Simulation summary

According to CHGNet 0.3.0 (machine-learned potential), Nb3MoO6 (R3) (+1% biaxial strain in the (0001) plane) has a volume per atom of 12.0 Å³ per atom.